DFT results

Q: What does HSE06//r2SCAN+rVV10 give for the removal of one surface atom as SiH2(g) on Si(111), with one H on each top Si atom, after adsorbing 6.9 H per nm² (1.15 nm² cell) (remark: not checked against measurements; a rebuilt layer, which a real surface needn't reach; an upper bound)?
A: The energy required for removal at the least strongly held site found, any ligands being taken from the surface is 2.23 eV.